According to MEAM (force field), FeCo6Ni5 [Immm] has a lowest zone-center optical phonon frequency (negative if imaginary) of 140.9 cm^-1. According to PBEsol, Mn2Fe3Co2 [C2/m] has a lowest zone-center optical phonon frequency (negative if imaginary) of 113.4 cm^-1. At the PBEsol level, CaLa2Pt2 [P4/mbm] shows a lowest zone-center optical phonon frequency (negative if imaginary) of 53.08 cm^-1. According to PBEsol, BaNiSn [P213] has a lowest zone-center optical phonon frequency (negative if imaginary) of 46.43 cm^-1. At the PBEsol level, CoAu2CuSn4 [P3m1] shows a lowest zone-center optical phonon frequency (negative if imaginary) of 53.97 cm^-1. At the PBEsol level, La5Ag4Sn [P4/mmm] shows a lowest zone-center optical phonon frequency (negative if imaginary) of 28.21 cm^-1. At the PBEsol level, CoAgCu5 [R3m] shows a lowest zone-center optical phonon frequency (negative if imaginary) of 45.55 cm^-1. According to PBEsol, Ti3Zn2Ga [P4/mmm] has a lowest zone-center optical phonon frequency (negative if imaginary) of 107.8 cm^-1. According to PBEsol, TiSiSb [P4/nmm] has a lowest zone-center optical phonon frequency (negative if imaginary) of 122.0 cm^-1. According to PET-OMat-S (machine-learned potential), MoRu4Co [P-6m2] has a lowest zone-center optical phonon frequency (negative if imaginary) of 71.75 cm^-1. At the PBEsol level, Zr2MoGe2 [P4/mbm] shows a lowest zone-center optical phonon frequency (negative if imaginary) of 77.13 cm^-1. At the r2SCAN level, CaMgCu [Pbcm] shows a lowest zone-center optical phonon frequency (negative if imaginary) of 40.84 cm^-1. According to PBEsol, Cd3Zn2S3Te2 [Cm] has a lowest zone-center optical phonon frequency (negative if imaginary) of 36.61 cm^-1. According to MACE-MPA-0 (machine-learned potential), HfSnGe2O8 [Imm2] has a lowest zone-center optical phonon frequency (negative if imaginary) of 91.17 cm^-1. At the PBEsol level, Hf6AlAs2 [P-62m] shows a lowest zone-center optical phonon frequency (negative if imaginary) of 88.83 cm^-1. According to PBEsol, In2GaAlTe4 [C2] has a lowest zone-center optical phonon frequency (negative if imaginary) of 24.17 cm^-1. According to PBEsol, LaCuAuGe2 [I-4m2] has a lowest zone-center optical phonon frequency (negative if imaginary) of 26.09 cm^-1. According to PET-OMAD-S (machine-learned potential), PtPd3Bi8 [R-3] has a lowest zone-center optical phonon frequency (negative if imaginary) of 35.06 cm^-1. According to PET-OMAD-S (machine-learned potential), HfNbIn [I4mm] has a lowest zone-center optical phonon frequency (negative if imaginary) of 137.8 cm^-1. According to PBEsol, Mg2Hf2Ti [I4/mmm] has a lowest zone-center optical phonon frequency (negative if imaginary) of 73.65 cm^-1. At the PBEsol level, Sr5CaO6 [C2/m] shows a lowest zone-center optical phonon frequency (negative if imaginary) of 110.5 cm^-1. At the PBEsol level, Cu5Si [P-62m] shows a lowest zone-center optical phonon frequency (negative if imaginary) of 124.6 cm^-1. According to MACE-MPA-0 (machine-learned potential), AgCd2GaSe4 [I-42m] has a lowest zone-center optical phonon frequency (negative if imaginary) of 33.27 cm^-1. At the PBEsol level, LaIr2GaGe [P4/nmm] shows a lowest zone-center optical phonon frequency (negative if imaginary) of 53.53 cm^-1.